{"formula": "4H-carborundum", "case": "Au_i defect, 4H polytype, charge +1, on the Si site with 4 C at 1.89 to 1.90 Å", "xc": "r2SCAN", "Q_Si (Bader, single atom at r = 1.1 Å from the defect centre) [e]": 2.75, "mean QTAIM charge q(C) of 2 atoms 1.8 Å from the centre of the defect [e]": -2.68, "C Bader charge averaged over 2 atoms of the type with the lower signed value among 2 types 2.8 Å from the defect center [e]": -2.83, "C Bader charge averaged over 2 atoms of the type with the higher signed value among 2 types 2.8 Å from the defect center [e]": -2.37, "mean QTAIM charge q(Si) of 4 atoms 2.8 Å from the centre of the defect [e]": 2.75, "mean QTAIM charge q(Si) of 3 atoms 3.7 Å from the centre of the defect [e]": 2.74}
{"formula": "the gas-phase ligand exchange Zr(N(CH3)2)4 + AlH3 → ZrH(N(CH3)2)3 + AlH2(N(CH3)2)", "xc": "ωB97M-V//ωB97X-D3(BJ)", "remark": "not checked against measurements", "ΔH_r(T = 298 K) [kJ mol⁻¹]": -7.8, "molar Gibbs energy change on reaction at 100 °C and a pressure of 1 bar [kJ mol⁻¹]": -11.3, "molar Gibbs energy change on reaction at 200 °C and a pressure of 1 bar [kJ mol⁻¹]": -13.8, "molar Gibbs energy change on reaction at 300 °C and a pressure of 1 bar [kJ mol⁻¹]": -16.6, "molar Gibbs energy change on reaction at 400 °C and a pressure of 1 bar [kJ mol⁻¹]": -19.6}
{"formula": "aqueous-phase scission of the aluminum–phosphorus bond in Al(OH)2(H2O)-PH2 (a molecular model for AlP) by H3PO4", "case": "3 further explicit waters, etchant at 1 mol/L, a path on which the metal first binds the new group", "xc": "PBE0-D3(BJ)/SMD//B3LYP-D4", "remark": "this method missed its lab check; in ωB97M-V/SMD it lies below a neighboring minimum, so is no barrier from that side; includes the metal's uptake of water; the metal may hold too few waters", "G(TS1) − G(separated reactants) for Al–O bond formation with H transfer at 25 °C [kJ mol⁻¹]": -5.9, "ΔG‡ of TS2 (3 H transfers) measured from the separated reactants at 25 °C [kJ mol⁻¹]": -7.9, "free energy of the Al–P bond-breaking transition state TS4 relative to the isolated reactants at 25 °C [kJ mol⁻¹]": -85.1}
{"formula": "hafnium zirconate (HfZrO4)", "sg": "Pc", "case": "(La_Hf–Ti_Hf) defect complex, an ordered alloy, in its lowest form at each charge", "xc": "r2SCAN", "remark": "not checked against measurements", "minimum eigenvalue of the elastic dipole tensor P(q = -1), electron chemical potential at the VBM (positive for a defect that expands the host) [eV]": 11.4, "P_2 (principal elastic dipole components ordered P_1 ≤ P_2 ≤ P_3, positive = expansive), q = -1, E_F = E_VBM [eV]": 13.6, "highest principal component of the elastic dipole tensor, P_max (charge state -1, Fermi level at the valence band maximum, positive for expansion of the host) [eV]": 22.3}
{"formula": "the gas-phase dissociative electron attachment e⁻ + BCl3(PMe3) → BCl3⁻ + PMe3", "xc": "CCSD(T)//ωB97X-D3(BJ)", "remark": "not checked against measurements", "thermodynamic threshold energy at 0 K [eV]": 0.77}
{"formula": "InN (space group P6_3mc) doped with 8.9×10²⁰ cm⁻³ of Sn replacing 2.78% of the In atoms", "case": "periodic array of neutral dopants, at the undoped r2SCAN lattice, no spin-orbit coupling", "xc": "LAK on r²SCAN geometries", "remark": "not checked against measurements", "rigid-band Fermi level above the CBM of the pristine host at the same electron density [eV]": 1.516, "density of states at the Fermi energy for a rigid-band model of the pristine host with equal electron density [per eV per cm³]": 1.6e+21}
{"formula": "aqueous In-P scission with OH⁻ as the etching species (InCl2(H2O)-PH2 cluster for InP)", "case": "3 further explicit waters, etchant at 1 mol/L, hydrolysis", "xc": "r²SCAN-D4/SMD//B3LYP-D4", "remark": "this method missed its lab check; in ωB97M-V/SMD it lies below a neighboring minimum, so is no barrier from that side; includes the metal's uptake of water; the metal may hold too few waters", "free energy of the second transition state (In–P bond breaking) relative to the isolated reactants at 25 °C [kJ mol⁻¹]": -12.7}
{"formula": "a-In–Ga–Zn–O with cation ratio In:Ga:Zn = 3:1:1", "case": "O atom (bonded to 2 In and 1 Ga; to 3 In and 1 Ga without the defect; 2.47 Å from the defect) at an O vacancy holding two H (charge +2; as one H on metal and a hydroxyl; the missing O was bonded to 4 In; nearest metals In at 2.1 Å, In at 2.5 Å, In at 2.6 Å, In at 3.1 Å and In at 3.7 Å)", "xc": "HSE06 on r²SCAN geometries", "remark": "such values missed their lab check; a learned potential made the glass", "NQCC C_Q for ¹⁷O [MHz]": 5.25}
{"formula": "P on Si's site with added H near the interface of SiO2 on Si0.75Ge0.25(001) strained to Si", "case": "3.5 Å into the Si0.75Ge0.25 from interface 1", "xc": "r2SCAN", "remark": "one site in one model; the passivant doesn't stay bonded at the defect; this method missed its lab check", "Si-H bond length, charge state 0 [Å]": 1.556, "harmonic ν(Si-H) at charge state 0 [cm^-1]": 1730, "anharmonic silicon-hydrogen stretching wavenumber, charge 0 [cm^-1]": 1632, "harmonic Si-D stretching-mode wavenumber in the 0 charge state [cm^-1]": 1245, "anharmonic Si-D stretch wavenumber at charge state 0 [cm^-1]": 1193}
{"formula": "α-aluminum(III) oxide", "case": "(N_O–Y_Al) defect complex, charge 0, spin 1/2, about C1 symmetry, nucleus: Al with 5 O at 1.86 to 2.00 Å and 1 N at 1.88 Å, 1.88 Å from the atom with the most spin", "xc": "PBEsol on HSE06 geometries", "quadrupole coupling constant C_Q(²⁷Al) [MHz]": -7.56, "local spin population from Voronoi analysis [electrons]": 0.000}
{"formula": "bare Co(0001) surface", "case": "ordered monolayer of the carboxylic acid C12H22O2 (R-COOH → RCOO* + ½ H2, R = undec-10-enyl), 3.81 molecules per nm², 1 per cell", "xc": "optB88-vdW on rev-vdW-DF2 geometries", "remark": "not checked against measurements; noisy by about 0.05 eV", "bare-substrate work function [eV]": 5.23}
{"formula": "tantalum heminitride (Ta2N)", "sg": "P-31m", "case": "one B atom captured by the N monovacancy, the lowest of the inequivalent N sites, B next to 6 Ta", "xc": "RPBE on rescaled r²SCAN geometries", "remark": "not checked against measurements; the lowest interstitial has a host atom off its site, which may take a high barrier to reach; in the undisturbed crystal it would dissolve less, bind to vacancies more strongly and perhaps move faster", "ZPE-uncorrected E_bind(B_i–vacancy) with attraction taken as positive [eV]": 2.05, "E_b(B–vacancy) for interstitial B (positive = bound, incl. r²SCAN ZPE) [eV]": 2.05}
{"formula": "SiO2/GaN (polar faces)", "case": "N atom (bonded to 1 Si at 1.69 Å and 3 Ga at 1.98 to 2.04 Å; bonded to the added Si; 1.5 Å into the GaN from the interface at the Ga face (0001) of GaN) at a Ga dangling bond (backed by three N) with Si in place of the Ga (charge +2; 1.3 Å into the GaN from the interface at the Ga face (0001) of GaN) in a stack", "xc": "HSE06 ΔSCF", "remark": "atoms' shifts narrowly missed their lab check; one small model of the interface", "N 1s CLS vs. the mean BE in the defect-free GaN interior [eV]": 1.50}
{"formula": "a 4-atom Re cluster on monolayer WS2", "case": "lowest form found, unreacted with the surface", "xc": "r²SCAN+rVV10", "remark": "this method missed its lab check; the intact adatom is only metastable; rests on an intact structure that is metastable against reacting with the surface", "E_b = [n E_adatom/slab − E_cluster/slab − (n − 1) E_slab]/n [eV]": 2.95}
{"formula": "Cu diffusion along the Σ11 [1-10] symmetric tilt boundary with a (332) boundary plane in fcc Al", "xc": "r2SCAN", "remark": "this method missed its lab check", "activation energy for diffusion along [1-10] (including any defect formation energy) [eV]": 0.66, "activation energy for diffusion along [11-3] (including any defect formation energy) [eV]": 1.54}
{"formula": "β-Si3N4(0001) with 6.0 NH2 and 6.0 NH per nm²", "case": "band of the rock of NH2 bonded to Si (4 modes per cell) at the reacting site before the step N-H* + SiMe3(NMe2) → N-SiMe2(NMe2)* + CH4, 1.5 nm² cell", "xc": "PBEsol", "remark": "not checked against measurements", "IR intensity per cell with the field normal to the surface [km/mol]": 5.5}
{"formula": "CrSi2", "sg": "P6222", "case": "C40 structure, in tension along [10-10], other stresses relaxed", "xc": "PBEsol", "remark": "not checked against measurements", "engineering strain at the peak of the tensile stress–strain curve [%]": 15}
{"formula": "Al-for-Si substitution at a Si dangling bond whose Si is back-bonded to two C and one N, near the nitrided SiO2/4H-SiC(11-20) interface", "case": "0.7 Å into the 4H-SiC from interface 2", "xc": "HISS", "remark": "one site in one model; shallow levels aren't counted", "stable charge state at the VBM of 4H-SiC [e]": 0.00, "equilibrium charge state at E_F = E_C in 4H-SiC [e]": -1}
{"formula": "amorphous In-Ga oxide (In:Ga = 1:2)", "case": "Ga atom (neighbours O at 1.86, 1.88, 1.89 and 1.89 Å; H at 2.06 Å; nearest metal Ga at 3.13 Å; 2.06 Å from the defect) at an O vacancy with one H 3.7 Å away (charge 0; as H on metal; the missing O was bonded to 3 Ga; the metals nearest to the vacant site are Ga at 1.8 Å, Ga at 1.9 Å, In at 2.7 Å, Ga at 2.9 Å and Ga at 3.8 Å)", "xc": "HSE06 on r²SCAN geometries", "remark": "not checked against measurements; a learned potential made the glass; this method's Ga and In couplings were 30 to 70% too small in two measured radicals; the isotropic part lacks core polarization; this form is never the stable one in HSE06", "⁶⁹Ga Fermi-contact hyperfine constant [MHz]": 153, "principal ⁶⁹Ga hyperfine coupling constant of smallest magnitude [MHz]": 147, "gallium-69 principal hyperfine parameter A of intermediate magnitude [MHz]": 148, "principal ⁶⁹Ga HFCC (largest in magnitude) [MHz]": 164}
{"formula": "aqueous-phase scission of the indium–nitrogen bond in In(OH)2(H2O)-NH2 (a molecular model for InN) by HBr", "case": "3 further explicit waters, etchant at 1 mol/L, its parts already together, a path on which the metal first binds the new group", "xc": "PBE0-D3(BJ)/SMD//B3LYP-D4", "remark": "this method missed its lab check; the metal has fewer neighbors than in many solids, so may react far more easily than its film; the metal may hold too few waters; ωB97M-V's barriers on metals are below measured ones", "largest free energy barrier at 25 °C measured from the reactants or any preceding minimum [kJ mol⁻¹]": 45.1}
{"formula": "fluorine-on-oxygen substitutional defect in amorphous indium-gallium-zinc oxide (In:Ga:Zn molar ratio of 1:3:2)", "case": "at an O site originally bonded to Ga at 1.86 Å, Ga at 1.89 Å, In at 2.19 Å", "xc": "HSE06", "remark": "a learned potential made the glass; not checked against measurements; one site in one model", "Fermi level, counted upwards from the conduction band minimum, at which the ion takes two electrons and parts into a neutral O vacancy and a distant ion (charge +1) [eV]": 0.42}
{"formula": "a-Ga-Zn-O (cation ratio Ga:Zn = 1:2)", "case": "Zn atom (bonded to 4 O; 3.35 Å from the defect) at interstitial H (charge -1; as H on metal; nearest metals Zn at 1.7 Å, Ga at 1.8 Å, Ga at 2.7 Å, Zn at 2.8 Å and Zn at 3.0 Å)", "xc": "r2SCAN", "remark": "such values missed their lab check; a learned potential made the glass; usually not the lowest form at this charge; includes a lasting rearrangement of the glass", "⁶⁷Zn quadrupolar coupling constant C_Q [MHz]": 17.2, "η (EFG)": 0.62}
{"formula": "SiBr2I* dissociation to SiBr2* and I* on Mo/Si-terminated t-MoSi2(110)", "xc": "harmonic transition-state theory on r²SCAN+rVV10//rev-vdW-DF2", "remark": "the same calculation in rev-vdW-DF2 missed its lab check on barriers; further bonds break past the saddle", "base-10 logarithm of the forward reaction rate constant in s⁻¹ at 200 °C": 10.5, "base-10 logarithm of the forward reaction rate constant in s⁻¹ at 300 °C": 10.8, "base-10 logarithm of the forward reaction rate constant in s⁻¹ at 400 °C": 11.1, "log10 k_b (s⁻¹ per site, unit coverages) at 300 °C": 8.4}
{"formula": "P at the bcc Mo Σ11 (113)[1-10] symmetric tilt boundary", "case": "one solute atom per 0.99 nm²", "xc": "RPBE", "remark": "only its sign in r2SCAN was checked against measurements", "free-surface minus interface segregation energy per solute atom (Rice-Wang, negative = embrittling), with the most stable site on either fracture surface [eV]": -0.79}
{"formula": "α-cristobalite SiO2(101) surface with 4.9 single silanol groups per nm²", "case": "band of the bend of CH bonded to two C and Hf (the 5th highest in wavenumber of 5 such; 3 modes per cell) at the reacting site after the step O-Hf(C5H5)(NMe2)(OH)* + H2O → O-Hf(C5H5)(OH)2* + HNMe2 (earlier: HfCp(NMe2)3 binds at O-H and loses NMe2 as HNMe2, then H2O replaces the grafted group's NMe2 with OH, releasing HNMe2), 1.6 nm² cell", "xc": "r²SCAN+rVV10", "remark": "such values missed their lab check in r2SCAN+rVV10; the product may have lower forms", "mean harmonic wavenumber weighted by IR intensity [cm^-1]": 820, "harmonic frequency with H replaced by D [cm^-1]": 631}
{"formula": "half-reaction [WOF3(H2O)2](aq) + H⁺(aq) + e⁻ ⇌ [WF3(OH)(H2O)2](aq)", "xc": "LC-ωPBE-D3(BJ)/SMD//B3LYP-D4 with no outer waters", "remark": "the same calculation in ωB97M-V/SMD missed its lab check; the method's mean absolute error on like measurements is 0.44 V", "standard electrode potential vs SHE [V]": -0.69}
{"formula": "GaN in the flat-layer P6_3/mmc-type hexagonal structure (planarity imposed), with Ca on 8.33% and Zr on 8.33% of cation sites", "case": "clamped to the wurtzite phase's (0001) plane at +2% biaxial strain, one quasi-random Ga40Ca4Zr4N48 cell", "xc": "r²SCAN+rVV10", "Ga effective coordination number": 3.3, "mean bond distance of Ga to its bonded neighbours [Å]": 1.909, "Ca effective coordination number": 4.4, "mean bond distance of Ca to its bonded neighbours [Å]": 2.233, "Zr effective coordination number": 4.3, "mean bond distance of Zr to its bonded neighbours [Å]": 2.082}
{"formula": "an In vacancy near the interface of Al2O3 on cation-terminated In0.5Ga0.5As(001)", "case": "3.3 Å into the In0.5Ga0.5As from interface 2, the lower cation-terminated (001) face of In0.5Ga0.5As against Al2O3, at a site bonded to 4 As", "xc": "HSE06", "remark": "one site in one model; the defect moves or rebonds away from this site; includes a wider rearrangement of the stack; this method missed its lab check", "U_eff (q = +1) [eV]": 0.95, "U_eff (q = 0) [eV]": -0.73}
{"formula": "isolated slab with 12 metal-atom layers built from bulk ferroelectric Pca21 ZrO2 in the (011) orientation", "case": "polar axis c, 1×2 cell, with 1 × (O²⁻ added on the positive face and O²⁻ taken off on the negative face) per 76 Å² cell", "xc": "one-shot HSE06 on r²SCAN+rVV10 orbitals and geometries", "remark": "not checked against measurements; the bare film is only metastable", "E(film with charges on its faces) − E(bare film), per charge pair [eV]": -2.912, "shift in bulk-based ionization potential from the bare-slab value (averaged over both surfaces) [eV]": -0.17}
{"formula": "dangling bond on an As atom bonded to two Ga and one Al, close to the interface of As-terminated GaAs(001) with Al2O3", "case": "1.0 Å into the GaAs from interface 2, the lower As-terminated (001) face of GaAs against Al2O3, total charge 0, reaction: As-H → bare As + H on a nearby anion", "xc": "HSE06", "remark": "one path at one site in one model; not checked against measurements", "E_a (forward) [eV]": 1.82, "backward barrier [eV]": 0.56, "reaction energy [eV]": 1.25}
{"formula": "pristine TiN(100)", "case": "ordered monolayer of the alcohol C8H18O (R-OH → RO* + ½ H2, R = octyl), 3.74 molecules per nm², 1 per cell", "xc": "rev-vdW-DF2", "remark": "not checked against measurements", "per-molecule reaction energy ΔE_r (from the uncoated surface and gaseous reactant, ΔE_r < 0 favorable) [eV]": -1.89, "SAM formation energy per area vs the unfunctionalized surface and gas-phase precursor (favorable when negative) [eV/nm²]": -7.1, "bare-substrate work function [eV]": 3.20}
{"formula": "Al7BN8", "sg": "Cm", "case": "Fe_i defect, an ordered alloy, with the pure elements as reservoirs", "xc": "r²SCAN with HSE06 band edges", "remark": "a lower state may be missing; not checked against measurements", "defect formation energy at mid-gap [eV]": 3.11, "most stable charge state with the Fermi level at midgap [e]": 1}